Simulation summary

Task: estimate the GLLB-SC result for tetragonal strontium hafnate (I4/mcm) (+1.5% axial strain in the [110] direction).
Answer: electron effective mass 0.68 electron masses

Q: What does DFT-r2SCAN give for RbKC2 (Cc)?
A: The electron effective mass is 1.56 electron masses.

Task: estimate the vdW-DF3-opt2 result for C18H10Te2 (P2_1/c) (remark: doubtful).
Answer: electron effective mass 1.86 electron masses

Q: What does r²SCAN+rVV10 give for dry ice (carbon dioxide) (+1.5% axial strain in the [110] direction)?
A: The electron effective mass is 0.71 electron masses.

Task: estimate the DFT-r2SCAN result for K4HgP2 (R-3m) (+0.5% (11-20) biaxial strain).
Answer: electron effective mass 0.31 electron masses

Q: What does DFT-HSE06 give for Al2GeS (I-42d)?
A: The electron effective mass is 0.32 electron masses.

Q: What does DFT-PBEsol give for beta-NaFeO2-type zinc germanium nitride (+2.25% axial strain in the [100] direction)?
A: The electron effective mass is 0.17 electron masses.

Q: What does SOGGA11 give for Sr3MgFe2O9 (P-3m1) (remark: doubtful)?
A: The electron effective mass is 2.64 electron masses.